Within DFT-r2SCAN, SrCaMgZn in F-43m is found to have a nearest neighbours (Ca–Mg) of 3.40 Å, a nearest neighbours (Sr–Mg) of 3.40 Å and a nearest neighbours (Sr–Zn) of 3.40 Å.

Within DFT-r2SCAN, ScRhPo in F-43m is found to have a nearest neighbours (Rh–Po) of 2.78 Å and a nearest neighbours (Sc–Rh) of 2.78 Å.

Within r²SCAN+rVV10, Ba2BiAlTe5 in Cmc2_1 is found to have a nearest neighbours (Al–Te) of 2.58 Å, a nearest neighbours (Bi–Te) of 2.97 Å and a nearest neighbours (Ba–Te) of 3.45 Å.

C8H17BrN2 in P2_1 was studied in r²SCAN+rVV10, where its nearest neighbours (C–H) equals 1.09 Å, its nearest neighbours (C–N) equals 1.47 Å and its nearest neighbours (H–Br) equals 2.69 Å.